Calculated properties

r²SCAN+D3(BJ) gives the CaSr5O6(010) surface (C2/m, No. 12) (16.1 Å slab) an electron affinity χ of 0.9 eV.
PBEsol+SOC predicts that a (100) film of CuAuRb2Te2 (ca. 8 Å thick, in the ordered crystal's own setting, outermost Rb sites occupied by Cs) has an electron affinity χ of 2.0 eV.
mTASK gives a sheet of ordered MoS0.5Te1.5 (Pmn21, No. 31) (2 monolayers) (remark: doubtful) an electron affinity χ of 3.3 eV.
SCAN+rVV10 gives the (11-20) surface of LiVSe2 (R3m) (10.1 Å film) an electron affinity χ of 4.4 eV.